DFT-PBEsol gives monoclinic Mn5Ir intermetallic [#12] (remark: not the ground state) a Mn-site bond distance averaged over the first neighbor shell of 2.618 angstrom.